{"compound": "CsRbCd2SbAs", "space_group": "P1", "method": "HSE06", "unit-cell edge length a [angstrom]": 9.583, "unit cell dimension b [angstrom]": 9.583, "unit cell dimension c [angstrom]": 10.04, "mass density [g cm⁻³]": 5.242, "avg. NN distance rNN [angstrom]": 3.111, "average distance from Rb to its 8 nearest neighbors [angstrom]": 3.680}